amorphous InGaZnO4 (cooled at 3 K/ps), Ga atom (bonded to 5 O; 2.63 Å from the defect) at interstitial H (charge -1; as a hydroxyl; nearest metals Ga at 2.4 Å, Ga at 2.5 Å, Zn at 2.5 Å, Ga at 2.6 Å and In at 2.7 Å) by HSE06 on r²SCAN geometries (remark: such values missed their lab check; a learned potential made the glass; metals trap two of the electrons, and in HSE06 such forms are almost never as stable as charge +1; includes a lasting rearrangement of the glass) -> gallium-71 quadrupolar coupling C_Q -8.7 MHz